Computed values

CSi [P63mc], Si-site Sc at the C core of the vacancy-type Frank partial dislocation, polytype 4H, Burgers vector b = 1/4[0001], line sense ⟨11-20⟩, fault lying in (0001), best core structure located, defects 12.3 Å apart along the core / r²SCAN / d_min(Sc–X) in bulk, X = any neighboring atom, charge state -1: 2.11 Å / Lowdin charge of Sc, bulk defect in charge state -1: 1.06 e